DFT results

* YSc4Mg (space group P4/mmm): r²SCAN absorption cross section per unit volume of a small sphere in water from 400 to 700 nm 24 μm²/μm³, absorption cross section per unit volume of a small sphere in water from 700 to 1350 nm 6.6 μm²/μm³
* MgNi3Sn2 (space group P6/mmm): r²SCAN shear modulus 44.3 GPa, Young's modulus E 117 GPa, Poisson ratio 0.32, mass per unit volume 7.25 g cm⁻³, incompressibility K 108 GPa, universal elastic anisotropy (AU) 0.74
* Pr2Zn5Sn (space group Cmcm): r²SCAN C11 142 GPa, C12 38.8 GPa, C13 49.0 GPa, C22 145 GPa, C23 31.0 GPa, C33 153 GPa
* Hf2Rh5GaB2 (space group P4/mbm): r²SCAN CIELAB lightness L* 75, CIE a* 0.00, CIELAB yellow-blue coordinate b* 4, colour coordinate C* (CIELAB) 4